DFT results

Crystal; Symmetry; System; Theory; Remark; Result
SrPrAl3O7(131) surface; Cmm2, orthorhombic; -; r²SCAN; -; surface formation energy 1.44 J/m²
Pt2Te3; R-3m, rhombohedral; -; rev-vdW-DF2; -; formation energy per atom -0.37 eV/atom
Cs2SiP2; Ibam, orthorhombic; -; HSE; -; formation energy per atom -0.55 eV/atom
La3ZnO; Imma; -; r²SCAN; -; bulk modulus B0 66 GPa
AgC3N4H2; Pna21, orthorhombic; -; r²SCAN; -; "electronic dielectric constant 3.40; lowest zone-center optical phonon frequency 15 cm⁻¹; wavenumber of the highest vibrational mode at the Brillouin zone center with TO–LO splitting 3230 cm⁻¹; mean polar phonon frequency 70 cm⁻¹"
ScSbS3(001) surface; P21/m, monoclinic; -; r²SCAN+D4; -; valence band maximum below the vacuum level 5.77 eV
V2B; I4/mcm, tetragonal; -; r²SCAN; -; "ρ_calc 6.00 g/cm³; decomposition energy (negative if stable) 55 meV per atom; cohesion energy 5.79 eV/atom; DOS at the Fermi level 0.58 per eV per atom"
milotaite (PdSbSe); -; element: Sb; r²SCAN; -; "site-to-site spread in ¹²¹Sb Mössbauer isomer shift (max − min) 0.00 mm/s; nuclear quadrupole coupling constant (NQCC) of ¹²¹Sb 11.72 mm/s"
NbRhSb(110) surface; F-43m, cubic; -; r²SCAN; -; surface formation energy 1.09 J/m²
SrNi3S3; P63/m, hexagonal; -; r²SCAN+rVV10; -; "intraband plasma frequency for a-axis polarisation 0.66 eV; plasma frequency along the b axis 0.66 eV; unscreened plasma frequency along c 4.57 eV; maximum plasma frequency over all directions 4.57 eV"
Co4ZnGa11; P2/m, monoclinic; -; Boltzmann equation in the hybrid HSE06; "without scattering by electrons; metallic, and in good metals electrons carry most of the heat; the lattice part leaves out scattering by electrons, so may be too high"; "κL,max/κL,min at room temperature (HSE06, BTE) 1.39; smallest principal value of the lattice thermal conductivity tensor at room temperature (HSE06) 2.27 W/m·K; HSE06-BTE ⟨κl⟩ at room temperature 2.82 W/m·K"
BeSiSb2; I-42d, tetragonal; -; HSE; -; computed bandgap energy 0.94 eV